Computed values

1. As1 Sb2 Sn1 (Pmm2, no. 25): r²SCAN (remark: doubtful: the cell and its end members may not have kept one structure) mixing energy relative to SnSb₃ and SnAs₃ in the Pmm2 structure 8.257 meV atom⁻¹